First-principles data

Compound  Functional  Remark  φBn [eV]  φBp [eV]
1L-SnSe/Cr(110) interface  r2SCAN+rVV10 with HSE06 band edges  the sheet didn't stay whole; this method failed a lab check: a barrier's change between two contacts, against spectra  0.977  0.569
Si(100) with a VRh overlayer  r2SCAN with HSE06 band edges  this method failed its lab check  0.52  0.60